crystal	space group	functional	modulus of rigidity (G) [GPa]	Young's modulus E [GPa]	Poisson's ratio	calculated density [g/cm^3]	hydrostatic bulk modulus [GPa]	universal anisotropy index A^U
tetragonal ScPdPtCu	I4̄m2, #119	DFT (r2SCAN)	61.1	163	0.33	11.2	163	0.66